First-principles data

HfSiC₂ (space group Cm), under +2.25% shear between [010] and [100] by DFT-PBEsol → hole mass (harmonic mean over directions) 1.633 m_e, energy relative to the unstrained cell 1.025 meV/atom, shear stress 1.142 GPa
SnSiC₂ (space group P3m1), +2.4% (0001) biaxial strain by RPBE → hole mass (harmonic mean over directions) 0.425 m_e
silver(I) sulfide (space group Pn3̄m) by DFT (r2SCAN) → hole mass (harmonic mean over directions) 0.633 m_e, elastic constant C11 50.66 GPa, elastic constant C12 50.74 GPa, elastic constant C44 -1.00 GPa [expt.: Ag2S (α, monoclinic, P21/c): hole mass = 7.8 m_e (density-of-states)]
Sc5Al3N8 (space group C2/m) by DFT-PBEsol → hole mass (harmonic mean over directions) 0.423 m_e
CSi₂O₆ (space group C222) by r2SCAN+D3(BJ) (remark: doubtful) → hole mass (harmonic mean over directions) 2.486 m_e
SI (space group Aea2), in the SBr lattice by r2SCAN+rVV10 → hole mass (harmonic mean over directions) 0.553 m_e
Li2PdS2 (space group Immm) by DFT-PBE (remark: doubtful) → hole mass (harmonic mean over directions) 1.275 m_e
InSc₇N₈ (space group C2/m), +2.25% strain along [010], no Poisson relaxation by DFT-PBE → hole mass (harmonic mean over directions) 0.388 m_e, energy relative to the unstrained cell 5.799 meV/atom, uniaxial stress, positive in tension 7.005 GPa
Bi2O3 (space group Fd-3m) by r2SCAN+D3(BJ) → hole mass (harmonic mean over directions) 3.237 m_e
Cd3ZnBr8, sheet, on the lattice of Cd3ZnCl8 by RPBE → hole mass (harmonic mean over directions) 0.640 m_e
Ge₅SSeTe₃ (space group I4mm) by DFT-PBE → hole mass (harmonic mean over directions) 0.069 m_e
1T-hafnium diselenide (space group P3̄m1) by optB88-vdW → hole mass (harmonic mean over directions) 0.296 m_e
hexagonal lanthanum(III) oxide (space group P3̄m1), +3% (0001) biaxial strain by DFT (r2SCAN) → hole mass (harmonic mean over directions) 1.671 m_e
Al₆PAs₃Sb₂ (space group Cm), P = 8 GPa by DFT-PBE → hole mass (harmonic mean over directions) 0.341 m_e
boric oxide (space group R3̄c), +2% (0001) biaxial strain by rev-vdW-DF2 (remark: doubtful) → hole mass (harmonic mean over directions) 2.021 m_e
Mg3Zn3Al4N8 (space group C2) by mBJ → hole mass (harmonic mean over directions) 1.267 m_e
AlInSc₃N₅ (space group Cm) by DFT-PBEsol → hole mass (harmonic mean over directions) 0.615 m_e
BST50 (space group I4mm), uniaxially strained by +2% along [100] by DFT-PBEsol (remark: doubtful) → hole mass (harmonic mean over directions) 1.145 m_e
hafnium titanate (space group C2/m), +0.8% (001) biaxial strain by DFT-PBEsol (remark: doubtful) → hole mass (harmonic mean over directions) 1.880 m_e
Zn₄SSeTe₂ (space group Pm), P = 1.5 GPa by DFT (LDA) (remark: doubtful) → hole mass (harmonic mean over directions) 0.397 m_e
GaInN₂ (space group Cm), under +5.4% shear between [100] and [010] by PBE+D3(BJ) → hole mass (harmonic mean over directions) 0.125 m_e, energy relative to the unstrained cell 7.416 meV/atom, shear stress 3.212 GPa
LiNaS₂ (space group P6₃/mmc), +1.6% strain along [11̄00], no Poisson relaxation by DFT-PBE → hole mass (harmonic mean over directions) 0.738 m_e
TiAl₂SrO₆ (space group I4̄2m) by DFT (r2SCAN) → hole mass (harmonic mean over directions) 1.065 m_e
Ge₂Sc₂S₂Te₃ (space group Cm) by WC (remark: doubtful) → hole mass (harmonic mean over directions) 0.376 m_e
MoW₃O₁₂ (space group I4mm) by PW91 (remark: doubtful: the gap is so narrow that the bands may be inverted) → hole mass (harmonic mean over directions) 1.621 m_e
Al₅InSb₆ (space group P31m), +1.2% (101̄0) biaxial strain by AM05 → hole mass (harmonic mean over directions) 0.161 m_e, energy relative to the unstrained cell 2.860 meV/atom, mean in-plane stress, positive in tension 1.233 GPa
GeSiO₄ (space group I4₁md) by DFT (LDA) → hole mass (harmonic mean over directions) 1.303 m_e
ZrHfCl₈ (space group P2) by DFT-PBE (remark: doubtful) → hole mass (harmonic mean over directions) 2.152 m_e
K2SrH2Br2 (space group P4/mmm), on the lattice of K2CaH2Br2 by PBE+D3(BJ) → hole mass (harmonic mean over directions) 1.059 m_e
Al2AsP (space group F-43m) by DFT-PBEsol → hole mass (harmonic mean over directions) 0.276 m_e
SnMg₂GeO₆ (space group R3), +2% strain along [112̄0], no Poisson relaxation by DFT-PBE (remark: doubtful) → hole mass (harmonic mean over directions) 1.971 m_e
AlGaPSb (space group Pmm2) by DFT-PBE (remark: doubtful: the gap is so narrow that the bands may be inverted) → hole mass (harmonic mean over directions) 0.124 m_e